* Th2IrBr2 (space group R-3m): r2SCAN+rVV10 optical absorption per unit volume of a small spherical particle in water between 400 and 700 nm 8.4 μm²/μm³, optical absorption per unit volume of a small spherical particle in water between 700 and 1350 nm 11 μm²/μm³
* tetragonal Pt9Al2Sn (space group P4/mmm, no. 123): r2SCAN optical absorption per unit volume of a small spherical particle in water between 400 and 700 nm 9.6 μm²/μm³, optical absorption per unit volume of a small spherical particle in water between 700 and 1350 nm 2.3 μm²/μm³
* Mn5FeCo4 (space group P4/mmm): r2SCAN optical absorption per unit volume of a small spherical particle in water between 400 and 700 nm 11 μm²/μm³, optical absorption per unit volume of a small spherical particle in water between 700 and 1350 nm 5.9 μm²/μm³
* tetragonal Ta2MoZn (space group P4/mmm, no. 123): r2SCAN optical absorption per unit volume of a small spherical particle in water between 400 and 700 nm 9.7 μm²/μm³, optical absorption per unit volume of a small spherical particle in water between 700 and 1350 nm 3.4 μm²/μm³
* tetragonal Sr7Sb3O2 (space group I4/mmm, no. 139): r2SCAN+rVV10 optical absorption per unit volume of a small spherical particle in water between 400 and 700 nm 4.1 μm²/μm³, optical absorption per unit volume of a small spherical particle in water between 700 and 1350 nm 10 μm²/μm³
* tetragonal Sr2Cu3GaGe4 (space group P-4m2, no. 115): r2SCAN optical absorption per unit volume of a small spherical particle in water between 400 and 700 nm 16 μm²/μm³, optical absorption per unit volume of a small spherical particle in water between 700 and 1350 nm 8.0 μm²/μm³
* tetragonal Ca12Rh5 (space group I4/m, no. 87): r2SCAN optical absorption per unit volume of a small spherical particle in water between 400 and 700 nm 25 μm²/μm³, optical absorption per unit volume of a small spherical particle in water between 700 and 1350 nm 6.1 μm²/μm³
* cubic YNi4Sn12 (space group Im-3, no. 204): r2SCAN optical absorption per unit volume of a small spherical particle in water between 400 and 700 nm 10 μm²/μm³, optical absorption per unit volume of a small spherical particle in water between 700 and 1350 nm 3.1 μm²/μm³